Computed values

With r2SCAN, we obtain for trigonal WTaSSe3 in P3m1 (remark: doubtful: it includes the strain energy of another functional's geometry) an energy of formation of -0.82 eV per atom.

With PBE, we obtain for monoclinic Nb3AsP2 in C2 (remark: doubtful: it includes the strain energy of another functional's geometry) an energy of formation of -0.92 eV per atom.

Calculations on orthorhombic NbTi3O8 in Pmm2 with LDA yield a density of states within about 0.4 eV of the Fermi level of 0.481 states/eV per atom.

With mBJ, we obtain for monoclinic Mn2OS in P21/m (-2.4% (100) biaxial strain) a net moment of 0.00 μB per atom.